compound; space group; method; mean Bader basin volume (Dy) [Å³]; mean Bader basin volume (H) [Å³]; mean Bader basin volume (P) [Å³]; mean Bader basin volume (O) [Å³]
monoclinic Dy(H2PO2)3; C2/m; r²SCAN+rVV10; 13.6; 9.9; 4.9; 18.2